crystal & case & functional & remark & base-10 logarithm of the ZPE-inclusive rate prefactor in s⁻¹ at 900 °C \\
\hline
hydrogen-free a-SiOC containing 9 at.% carbon (Si$_{42}$C$_{10}$O$_{64}$ cell) & reaction Si-C + HBr → Si-Br + H-C of one molecule with one Si-C bond, attack at Si with 3 O and 1 C nearest neighbors, breaking a typical 1.85 Å bond to C, which has 4 Si neighbors and bond angles of 106°, 114° and 122° with that bond & transition-state theory on r2SCAN+rVV10 & not checked against measurements; the glass is a bond-switching model; the highest of 3 saddles; rough, as the saddle's unstable mode wasn't resolved; a higher saddle may lie on the way; the search may have missed a lower form; no tunnelling or back reaction & 10.7 \\